Simulation summary

crystal & symmetry & theory & volume [Å³/atom] \\
\hline
ordered Si$_{0.375}$Ge$_{0.625}$ & No. 215 & Tersoff (force field) & 21.6 \\